DFT results

SnGe2N4 in P21/m, #11
functional: MS2
remark: doubtful: it includes the strain energy of another functional's geometry
Sn3N4–Ge3N4 mixing energy (P63/m endmembers as reference): 31.26 meV/atom